Simulation summary

Q: What does HSE06 ΔSCF on r2SCAN+rVV10 geometries give for a C atom (bonded to H, O and 2 C; one of 4 alike) of intact adsorbed Hf(OiPr)4 on hydroxylated alpha-phase Al2O3 (0001) with 15.3 × 10¹⁴ bridging OH groups per cm² (surface coverage 0.73 nm⁻²) (remark: its lab check passed, but had no case like this)?
A: The binding energy E_b of the carbon 1s level with respect to the vacuum level of the surface without adsorbates (calibrated to one measured line) is 290.90 eV.

Task: estimate the r2SCAN ΔSCF on r2SCAN+rVV10 geometries result for a C atom (in C2H6AlO; bonded to 3 H and C) of the adsorbed product of the step O-AlEt2* + H2O → O-AlEt(OH)* + C2H6 (earlier: AlEt3 monomer binds at O-H and loses Et as C2H6) on silanol-terminated SiO2 (α-cristobalite, (101) face) with 4.9 single ≡Si–OH sites per nm² (surface coverage 0.61 nm⁻²) (remark: its lab check passed, but had no case like this; the product may have lower forms).
Answer: binding energy E_b of the carbon 1s level with respect to the vacuum level of the surface without adsorbates (calibrated to one measured line) 289.80 eV

Task: estimate the r2SCAN ΔSCF on r2SCAN+rVV10 geometries result for a C atom (bonded to H, 2 C and Sc; one of 15 alike) of gaseous tris(cyclopentadienyl)scandium (ScCp3) (free gas-phase molecule) (remark: its lab check passed, but lacked some of these elements).
Answer: C 1s binding energy (referenced to the vacuum level, calibrated to one measured line) 289.58 eV, shift in C 1s core ionisation energy relative to carbon attached to 4 H in CH4 gas -1.26 eV, initial-state contribution to the C 1s core-level shift relative to C bonded to 4 H in gas-phase CH4 0.49 eV and core-hole screening part of the C 1s CLS relative to C coordinated to 4 H in an isolated CH4 molecule -1.75 eV

Task: estimate the HSE06 ΔSCF on r2SCAN+rVV10 geometries result for a surface C atom (bonded to 4 C; 1.6 Å below the surface's top heavy atom; one of 8 alike) of diamond(100)-(2×1), with one H on each dimer atom.
Answer: C 1s binding energy (referenced to the vacuum level, calibrated to one measured line) 288.65 eV

Q: What does r2SCAN ΔSCF on r2SCAN+rVV10 geometries give for a C atom (bonded to 2 H, C and Sn; one of 4 alike) of gaseous tetraethyltin (SnEt4) (free gas-phase molecule)?
A: The C 1s binding energy (referenced to the vacuum level, calibrated to one measured line) is 289.45 eV, the shift in C 1s core ionisation energy relative to carbon attached to 4 H in CH4 gas is -1.39 eV, the initial-state contribution to the C 1s core-level shift relative to C bonded to 4 H in gas-phase CH4 is 0.23 eV and the core-hole screening part of the C 1s CLS relative to C coordinated to 4 H in an isolated CH4 molecule is -1.62 eV.

Q: What does r2SCAN ΔSCF on r2SCAN+rVV10 geometries give for a C atom (bonded to 3 H and C) of intact adsorbed HexSH on Mo(110)-(2×1) with 0.5 ML of O in threefold hollow sites (surface coverage 0.89 nm⁻²) (remark: its lab check passed, but had no case like this; at best metastable, as a reacted form is lower; the hole is probably overscreened in this small cell)?
A: The C 1s binding energy (referenced to the Fermi level, calibrated to one measured line) is 284.45 eV.

Q: What does r2SCAN ΔSCF on r2SCAN+rVV10 geometries give for a C atom (bonded to H and 2 C, and to Ti of the surface; one of 4 alike) of intact adsorbed CoCp2 on clean C54 TiSi2(001) surface (surface coverage 0.64 nm⁻²) (remark: its lab check passed, but had no case like this; the thin slab distorts; the surface is metastable, as it has a lower form; partly dissociated, with a bond stretched by over 18%)?
A: The C 1s binding energy (referenced to the Fermi level, calibrated to one measured line) is 284.37 eV.

Q: What does r2SCAN ΔSCF on r2SCAN+rVV10 geometries give for a C atom (bonded to 3 H and Si; one of 2 alike) of intact adsorbed SiMe2(NMe2)2 on hydroxylated monoclinic HfO2(-111) surface (2.3 terminal OH/nm², 2.3 bridging OH/nm²) (surface coverage 0.76 nm⁻²) (remark: its lab check passed, but had no case like this)?
A: The binding energy E_b of the carbon 1s level with respect to the vacuum level of the surface without adsorbates (calibrated to one measured line) is 289.43 eV.

Q: What does PBEsol ΔSCF on r2SCAN+rVV10 geometries give for a C atom (bonded to H and 2 C, and to Si of the surface; one of 2 alike) of intact adsorbed aniline on p(2×2) asymmetric-dimer reconstruction of clean Si(100) (surface coverage 0.85 nm⁻²)?
A: The binding energy E_b of the carbon 1s level with respect to the vacuum level of the surface without adsorbates (calibrated to one measured line) is 289.80 eV.

Task: estimate the r2SCAN ΔSCF on r2SCAN+rVV10 geometries result for a C atom (in C2H5S; bonded to 2 H, C and S) of the adsorbed product of the step OH* + EtSH → SEt* + H2O on hydroxylated monoclinic ZrO2(-111), with 4.5 bridging OH per nm² (coverage 0.75 per nm²) (remark: its lab check passed, but had no case like this; the product may have lower forms).
Answer: binding energy E_b of the carbon 1s level with respect to the vacuum level of the surface without adsorbates (calibrated to one measured line) 289.35 eV

Q: What does r2SCAN ΔSCF on r2SCAN+rVV10 geometries give for a C atom (bonded to H and 2 C, and to O of the surface) of intact adsorbed benzene on Ir(111), with a quarter layer of O in fcc hollows (2×2) (coverage 0.98 per nm²) (remark: its lab check passed, but had no case like this; a bond of the surface opens)?
A: The C 1s binding energy (referenced to the Fermi level, calibrated to one measured line) is 285.38 eV.

Q: What does RPBE ΔSCF on r2SCAN+rVV10 geometries give for a C atom (bonded to H, 2 C and Zr; one of 5 alike) of intact adsorbed ZrCp(NMe2)3 on Ru(0001) surface with a 1/4 ML p(2×2) oxygen adlayer in hcp hollow sites (surface coverage 0.99 nm⁻²) (remark: its lab check passed, but had no case like this)?
A: The C 1s binding energy (referenced to the Fermi level, calibrated to one measured line) is 284.59 eV.